Computed values

The (10$\bar{1}$) surface of monoclinic Ta$_3$LuO$_9$ [P2$_1$/m] (outermost layer 2 O, subsurface Lu and O, from the bulk band edges) was studied in DFT-r2SCAN, where its E$_{vac}$ − E$_{VBM}$ equals 6.49 eV.

Within DFT-HSE06, the (100) surface of C3H8Cl5N2NaO2Os [P-1] (ending in H over H, C (out of CHN), N (out of HNClO), Cl, C, HClO (out of HNClO), H, HN (out of CHN), C, NaOs and H, from the bulk band edges) is found to have an electron affinity (EA) of 4.35 eV.

An Al interstitial in kyanite (Al$_2$SiO$_5$) was studied in r2SCAN with HSE06 band edges (remark: further charges may be stable), where its no. of unpaired e⁻ (charge +3) equals 0.00, its no. of unpaired e⁻ (charge +2) equals 1 and its no. of unpaired e⁻ (charge +1) equals 0.00.

Within DFT-r2SCAN, the (001) surface of HfO2 [P42/nmc] (ending in O over Hf) is found to have a filled surface-state position with respect to the VB maximum of 0.68 eV and a mean of the two principal surface stresses (tension positive) of 0.3 N/m.